low-density amorphous InGaZnO4 (4.75 g/cm³), Ga atom (bonded to 4 O; 3.95 Å from the defect) at an O vacancy holding two H (charge +2; as one H on metal and a hydroxyl; the missing O was bonded to 1 Ga and 2 Zn; nearest metals Ga at 1.8 Å, Zn at 2.5 Å, Zn at 2.8 Å, In at 3.1 Å and Ga at 3.7 Å) by r2SCAN meta-GGA (remark: such values missed their lab check; a learned potential made the glass) → quadrupole interaction constant C_Q of the ⁷¹Ga nucleus -16.2 MHz, quadrupolar asymmetry parameter ηQ 0.82